First-principles data

Q: What does DFT (LDA) give for Ga5InAg (P4/mmm, #123) (under biaxial strain of -2.4% in the (110) plane)?
A: The density of states within about 0.2 eV of the Fermi level is 0.407 states/eV per atom.

Q: What does RPA@r2SCAN give for NbSe (P4/nmm, #129)?
A: The formation energy is -0.64 eV/atom.

Task: estimate the MACE-MPA-0+D3(BJ) (machine-learned potential) result for LiAsO2 (P4/nmm, #129).
Answer: lowest optical phonon at the zone centre (negative if imaginary) -387.8 cm⁻¹

Q: What does rVV10 give for C8H8N2O2 (C2/c) (at 3 GPa) (remark: doubtful)?
A: The hole mass (harmonic mean over directions) is 2.640 m_e.